Calculated properties

Task: estimate the HSE06-D3//r²SCAN+rVV10 result for BiMe3 adsorbed on α-cristobalite SiO2(101) with 4.9 single silanols per nm² (non-dissociative adsorption, θ = 0.61 nm⁻²) (remark: the same calculation in r2SCAN+rVV10 missed its lab check).
Answer: E_ads (negative for stable adsorption) -0.56 eV